Simulation summary

compound & system & theory & remark & ΔE_B(O 1s, initial state) with respect to the pristine-film O average [eV] & O 1s binding energy shift in the initial-state approximation, relative to the same atom without the defect [eV] \\
\hline
gallium zinc oxide (amorphous, 1 Ga per 5 Zn) & O atom (bonded to 1 Ga and 3 Zn; 3.31 Å from the defect) at an O vacancy holding one H (charge +1; as H on metal; the missing O was bonded to 1 Ga and 3 Zn; nearest metals Zn at 1.9 Å, Ga at 2.0 Å, Zn at 2.0 Å, Zn at 2.4 Å and Zn at 3.1 Å) & DFT (r2SCAN) & not checked against measurements; a learned potential made the glass; without the cell's charged background, about 0.2 eV higher per unit of positive charge; with the core hole its sign may differ & 0.40 & -0.13 \\